Calculated properties

[DFT-PBEsol] ZrTaIr2 (P4/mmm) (remark: without LO-TO splitting): highest phonon wavenumber at q = 0 (without LO–TO splitting) = 201 1/cm
[DFT-PBEsol] Ba6Sn3AlIn2 (Cm): ΔEf = -0.44 eV per atom
[DFT-r2SCAN] B4NP2As (Cm), Si substituting for B (next to 3 As and 1 P), 1 in 16: a = 5.840 Å, b-axis length = 3.042 Å, length of lattice vector c = 10.73 Å, mean distance between the dopant and its 4 nearest neighbours = 2.176 Å, atomic volume change ΔΩ/Ω0 = 3.708 %
[HSE12s] HgBiAs, (11-20) film, about 8 Å thick: computed electronic band gap = 0.84 eV
[SCAN+rVV10] NbMo6 (R-3m), (0001) face, 12.7 Å thin film: vacuum work function = 4.12 eV
[DFT-PBEsol] K2SeSO8 (P1): mean clamped-ion dielectric constant = 2.429, polarization-averaged long-wavelength refractive index = 1.559
[DFT-r2SCAN] YCuPb (P6_3mc), (10-10) face, 7.9 Å thin film: vacuum work function = 4.37 eV
[r²SCAN+rVV10+SOC] SnSb2Te4 (R-3m), Pb substituting for Sn, 1 of 4 replaced (remark: doubtful: it includes the strain energy of another functional's geometry): energy of substitution = -0.18 eV
[rev-vdW-DF2] LaScAl2 (Fm-3m), neutral Al vacancy, 64-atom cell, from the pure elements (remark: doubtful: it includes the strain energy of another functional's geometry): E_f = 1.03 eV
[DFT-r2SCAN] Pd7Cu4In (P-1), neutral missing Pd atom (site 2 of 4), 24-atom host supercell: average outward relaxation of the first-neighbor shell around the defect = -0.040 Å, maximum atomic displacement in the host lattice = 0.195 Å
[DFT-r2SCAN] Sr2Zn4InAl3 (P-4m2), neutral Al self-interstitial, 30-atom host supercell: maximum atomic displacement in the host lattice = 2.414 Å
[DFT (LDA)] Sc3Ga (Pm-3m), neutral Ga vacancy, 32-atom cell, Sc-rich (remark: doubtful: it includes the strain energy of another functional's geometry): E_f = 2.37 eV